| Formula | Theory | Remark | Rate constant k_hop(25 °C) per path, easiest direction [s⁻¹] | Rate constant k_hop(100 °C) per path, easiest direction [s⁻¹] | Rate constant k_hop(250 °C) per path, easiest direction [s⁻¹] | Rate constant k_hop(400 °C) per path, easiest direction [s⁻¹] |
|---|---|---|---|---|---|---|
| isolated Mo adatom on a pseudomorphic Pd monolayer on Cu(100) | transition-state theory on RPBE with r²SCAN+rVV10's prefactor | not checked against measurements; a lower route may have been missed; the adatom is metastable, as it's lower once it enters or rearranges the surface; the adatom is partly embedded, or the surface buckles under it; probably depends on the cell's size; functionals disagree on its spin; the added element's arrangement is assumed | 2200 | 160000 | 2.1e+07 | 3.1e+08 |